Calculated properties

Crystal & Symmetry & Method & Remark & Result \\
\hline
Mg2Zn2SnSiO8 & C2/m & DFT (LDA) & doubtful & hole effective mass (harmonic mean over directions) 1.902 mₑ \\
MgSrO$_4$ & No. 5 & r2SCAN+D3(BJ)-ATM & - & hole effective mass (harmonic mean over directions) 1.831 mₑ \\
AgGaGeSe4 & I-4 & DFT-r2SCAN & - & hole effective mass (harmonic mean over directions) 1.186 mₑ \\
Cd$_3$ZnO$_2$S$_2$ & No. 5 & r2SCAN+D3(BJ) & - & hole effective mass (harmonic mean over directions) 0.354 mₑ; enthalpy of mixing ΔH$_{mix}$ from the I$\bar{4}$2d end members Cd$_2$OS and Zn$_2$OS -0.979 meV per atom \\
GaIn$_4$YN$_6$ & No. 12 & DFT-r2SCAN & - & hole effective mass (harmonic mean over directions) 0.448 mₑ \\
Al$_3$Ga$_2$Y$_2$As$_7$ & No. 160 & DFT-PBEsol & - & hole effective mass (harmonic mean over directions) 0.252 mₑ \\
RbNaS & No. 131 & DFT-PBEsol & - & hole effective mass (harmonic mean over directions) 2.270 mₑ \\
ZrRb$_2$Cl$_2$I$_4$ & No. 12 & DFT-r2SCAN & doubtful & hole effective mass (harmonic mean over directions) 1.317 mₑ \\
SnCdBeSiP$_4$ & No. 82 & r2SCAN+D3(BJ) & - & hole effective mass (harmonic mean over directions) 0.263 mₑ; highest Gamma-point phonon wavenumber of the calculated cell 516.8 cm-1; enthalpy of mixing ΔH$_{mix}$ from the I$\bar{4}$ end members BeCdSn$_2$P$_4$ and BeCdSi$_2$P$_4$ 31.09 meV per atom \\
HgCd$_4$S$_4$Te & No. 119 & AM05+U & doubtful: the gap is so narrow that the bands may be inverted & hole effective mass (harmonic mean over directions) 0.152 mₑ \\
ZnCdLi$_2$Sb$_2$ & No. 160 & DFT-PBEsol & - & hole effective mass (harmonic mean over directions) 0.094 mₑ; Hill-averaged shear modulus G$_H$ 25.46 GPa; E$_{VRH}$ 64.23 GPa; second-order elastic constant C$_{11}$ 81.98 GPa; second-order elastic constant C$_{12}$ 27.21 GPa \\
Ge$_4$I$_3$Br$_5$ & No. 8 & r2SCAN+rVV10 & doubtful & hole effective mass (harmonic mean over directions) 1.449 mₑ \\
CdZn$_2$BeTe$_4$ & No. 111 & TM & - & hole effective mass (harmonic mean over directions) 0.258 mₑ \\
Al2B2PAs3 & Cm & DFT-PBEsol & - & hole effective mass (harmonic mean over directions) 0.287 mₑ; Hill-averaged shear modulus G$_H$ 61.11 GPa; E$_{VRH}$ 151.8 GPa; highest Gamma-point phonon wavenumber of the calculated cell 632.0 cm-1; Poisson's ratio (Hill) 0.242; hardness (Vickers, empirical estimate) 9.227 GPa \\
Hf$_2$Cl$_4$I$_3$Br & No. 1 & r2SCAN+D3(BJ) & doubtful & hole effective mass (harmonic mean over directions) 1.861 mₑ \\
Zn$_2$F$_3$I & No. 8 & r2SCAN+rVV10 & - & hole effective mass (harmonic mean over directions) 1.136 mₑ \\
SrGeSO$_6$ & No. 149 & DFT-r2SCAN & doubtful & hole effective mass (harmonic mean over directions) 4.868 mₑ \\
AlInPSb & No. 17 & rev-vdW-DF2 & doubtful: the gap is so narrow that the bands may be inverted & hole effective mass (harmonic mean over directions) 0.089 mₑ \\
KNaSe & No. 166 & DFT (LDA) & doubtful & hole effective mass (harmonic mean over directions) 2.098 mₑ \\
Mg$_3$STe$_2$ & No. 44 & r2SCAN+D3(BJ)+SOC & doubtful & hole effective mass (harmonic mean over directions) 0.769 mₑ \\
InZnAsSe & No. 160 & TASK & - & hole effective mass (harmonic mean over directions) 0.197 mₑ \\
MgInBr2Cl & P4/mmm & LDA (VWN) & - & hole effective mass (harmonic mean over directions) 0.567 mₑ \\
CdMg$_2$CaO$_4$ & No. 65 & DFT-r2SCAN & - & hole effective mass (harmonic mean over directions) 0.939 mₑ; highest Gamma-point phonon wavenumber of the calculated cell 585.3 cm-1; enthalpy of mixing ΔH$_{mix}$ from the Cmmm end members Mg$_3$CdO$_4$ and Ca$_3$CdO$_4$ 108.9 meV per atom \\
Zn$_2$SeTe & No. 122 & DFT-PBEsol & - & hole effective mass (harmonic mean over directions) 0.220 mₑ \\
KIrSe2 & R-3m & DFT-r2SCAN & - & hole effective mass (harmonic mean over directions) 0.858 mₑ \\
GaLa$_3$Sc$_4$O$_{12}$ & No. 2 & DFT-PBEsol & - & hole effective mass (harmonic mean over directions) 1.598 mₑ; Hill-averaged shear modulus G$_H$ 48.15 GPa; E$_{VRH}$ 129.3 GPa; Poisson's ratio (Hill) 0.342; longitudinal sound velocity v$_l$ (polycrystalline) 6.171 km/s \\
CsBeAs & P4/nmm & r2SCAN+rVV10 & - & hole effective mass (harmonic mean over directions) 0.312 mₑ; energy relative to the C2/m phase 145.4 meV per atom \\
PdTlKClBr$_3$ & No. 6 & DFT-r2SCAN & doubtful & hole effective mass (harmonic mean over directions) 2.317 mₑ \\
Cu2InAlSe2S2 & P1 & DFT-r2SCAN & - & hole effective mass (harmonic mean over directions) 0.504 mₑ; highest Gamma-point phonon wavenumber of the calculated cell 418.7 cm-1; enthalpy of mixing ΔH$_{mix}$ from the I$\bar{4}$ end members Cu$_2$InAlS$_4$ and Cu$_2$InAlSe$_4$ 3.363 meV per atom \\
LaKPo$_2$ & No. 194 & LDA+U & - & hole effective mass (harmonic mean over directions) 0.460 mₑ \\
CaBa$_4$Se$_5$ & No. 139 & LMBJ & - & hole effective mass (harmonic mean over directions) 0.688 mₑ \\
BaMoPO6 & P312 & DFT-HSE06 & not the ground state; doubtful & hole effective mass (harmonic mean over directions) 2.680 mₑ \\